B-site Cl in AlB2-type yttrium diboride (biaxial ε_∥ = -1% on (0001), doping level 1/16) was studied in TPSS, where its density of electronic states g(E) within roughly 0.4 eV on either side of the Fermi level equals 0.263 states/eV per atom.

Sn substituting for Hf in HfC in P63/mmc (1 in 16) was studied in MACE-MPA-0 (machine-learned potential), where its substitutional energy equals 4.10 eV.

Within r2SCAN+D3(BJ), a 2D form of hexagonal ordered In₀.₅Ga₀.₅S in P6₃mc, no. 186 (N = 3 layers) (remark: doubtful) is found to have an E_vac − E_CBM of 5.16 eV.

The (010) surface of orthorhombic NbW₂ in Fmmm, no. 69 (thickness t = 9.1 Å) was studied in PBE, where its γ_surf equals 2.90 J m-2.